Crystal & Case & Method & Substitution energy [eV] \\
\hline
gurimite (barium orthovanadate) & Rh_V, 1 in every 4 substituted & HSE & 9.09 \\